At the HSE06 hybrid DFT level, interstitial cobalt in monoclinic HfO2 (μ_tot(q = 0) = 1 μB, μ_tot(q = -1) = 0 μB) (remark: a lower electronic state was found; the host also self-traps holes; such energies were too low in their lab check) shows a vertical emission energy if radiative (hole capture at charge -1) of 4.18 eV.